Computed values

* zirconium trialuminide in I4/mmm, tetragonal D0₂₃ phase, Pearson symbol tI16: PBEsol on rescaled r2SCAN geometries DOS_bulk(E$_F$) 0.256 states/(eV atom)
* Os$_2$Al$_3$ in I4/mmm: PBEsol + non-self-consistent spin-orbit coupling on rescaled r2SCAN geometries DOS_bulk(E$_F$) 0.395 states/(eV atom)